Simulation summary

CInZr3 in Pm-3m, no. 221, Nb_Zr defect, with 4.17% niobium; DFT (r2SCAN); DOS near EF (about ±0.4 eV): 0.524 states/eV per atom
CdHg2SeTe2 in Imm2; Stillinger-Weber (force field); G_VRH: 17.87 GPa; aggregate Young's modulus Y (VRH): 47.39 GPa; Poisson's ratio (Hill): 0.326; aggregate compressional wave velocity VP: 3.060 km s⁻¹; S-wave velocity of the polycrystalline material: 1.555 km s⁻¹; θD from the mean sound velocity: 163.8 K
MoNi2Zn in P4/mmm, no. 123, (110) face, film thickness 11.1 Å; r²SCAN+rVV10; DOS near EF (about ±0.2 eV): 0.685 states/eV per atom
gallium(III) selenide in C2/m, no. 12, 2D sheet, 2L; PBEsol+D3(BJ); hole effective mass mh* harmonically averaged over directions: 0.365 m₀
AgPt2Te3 in P-3m1, no. 164; DFT-PBEsol; ΔEf: -0.25 eV per atom
C2I3N2Rb in Pmmn, no. 59, neutral V_N defect, 32-atom simulation cell; hybrid DFT (HSE06) (remark: doubtful); theoretical maximum gap around the Fermi energy: 1.686 eV
AlBi4Ga3S8 in P-1, no. 2; DFT-PBEsol; average distance from Ga to its 6 nearest neighbors: 2.439 Å
O8Rb in C2/m, no. 12, (100) face, film thickness 7.0 Å; DFT-PBEsol; specific surface energy: 0.05 J m⁻²
Be4SeTe3 in P-4m2, no. 115, P_Se defect, 1/8 substitution; DFT-PBEsol (remark: doubtful); substitutional energy: 1.70 eV
TiNbSi4 in C2/m, neutral Ti vacancy, 36-atom cell, from the pure elements; DFT-PBEsol; formation enthalpy: 2.16 eV
Zr6InAl in Pm-3, neutral Al-on-In antisite, 32-atom cell, from the pure elements; hybrid DFT (HSE06) (remark: doubtful: it includes the strain energy of another functional's geometry); formation enthalpy: 0.07 eV
Ca5SbP2 in Fmmm, Te substituting for P, 1 in 8; DFT (LDA); substitutional energy: -0.05 eV